Calculated properties

HSE gives VCr2 in Fd-3m a density of states within about 0.4 eV of the Fermi level of 0.759 states/eV per atom. r²SCAN gives NbWGa in I4mm a density of states within about 0.4 eV of the Fermi level of 0.400 states/eV per atom. OFR2 predicts that BaSrFeRuO6 in R-3m (2 + 2 superlattice) has a density of states within about 0.4 eV of the Fermi level of 0.451 states/eV per atom, a spin polarisation near the Fermi level of 52.07 % and a largest spin moment on one atom of 3.835 μB. GGA-PBEsol predicts that Ta2MoFe in P4/mmm has a density of states within about 0.4 eV of the Fermi level of 0.722 states/eV per atom, a spin polarisation near the Fermi level of 14.19 %, a largest spin moment on one atom of 0.793 μB, a magnetocrystalline anisotropy per volume (positive for an easy axis) of 1.364 MJ/m³, an orbital moment of the most magnetic element of 0.041 μB and a shear modulus (Hill average) of 84.18 GPa.